First-principles data

Compound  System  Theory  Remark  Vertical transition energy for radiative hole capture, initial charge state +5 [eV]  Vertical absorption energy for exciting a valence band electron to the defect at charge +6 [eV]
baddeleyite-type HfO<sub>2</sub>  S<sub>O</sub>, on the O site with 3 Hf neighbours at a mean 2.08 Å, net spin 0 μB at charge +6 and 1 μB at charge +5, in a metastable form at charge +5  DD-r2SCAN  it has rearranged away from the named sites; the same atoms are lower as another defect; one charge is never the lowest (negative U); an unsure charge correction; the host also self-traps holes; such values missed their lab check  0.42  4.95